Calculated properties

At the r2SCAN+U shifted to the HSE06 gap level, MgNi2(SeO3)2Cl2 (space group C2/m) shows a static index of refraction (electronic only) of 1.90, an ε_inf of 3.62, a n at 589 nm of 1.94, an optical anisotropy Δn in the long-wavelength limit of 0.097, a refractive-index anisotropy at 589 nm of 0.104 and a constringence of 33.
At the r2SCAN shifted to the HSE06 gap level, Ca5NbN5 (space group Cm) shows a static index of refraction (electronic only) of 2.40, an ε_inf of 5.75, a n at 589 nm of 2.68, an optical anisotropy Δn in the long-wavelength limit of 0.133, a refractive-index anisotropy at 589 nm of 0.526 and a direct absorption onset at α = 1 μm⁻¹ of 1.71 eV.